Computed values

Calculations on FeNi<sub>3</sub>Se<sub>4</sub> (space group P-43m, cubic) with r²SCAN (remark: has imaginary modes) yield a most imaginary phonon frequency of -136 cm-1 and a highest phonon frequency of 293 cm-1. With r²SCAN, we obtain for BaO<sub>6</sub>SrTi<sub>2</sub> (space group I4mm, tetragonal) (remark: has imaginary modes) a most imaginary phonon frequency of -92 cm-1 and a highest phonon frequency of 804 cm-1. With r2SCAN+rVV10, we obtain for BF<sub>6</sub>InSn (space group C2, monoclinic) (remark: has imaginary modes) a most imaginary phonon frequency of -31 cm-1, a highest phonon frequency of 1130 cm-1 and a highest longitudinal phonon frequency at gamma of 1128 cm-1. With r²SCAN, we obtain for CaCuS<sub>2</sub>ScTe (space group Cmcm, orthorhombic) (remark: has imaginary modes) a most imaginary phonon frequency of -14 cm-1, a highest phonon frequency of 336 cm-1 and a highest longitudinal phonon frequency at gamma of 336 cm-1.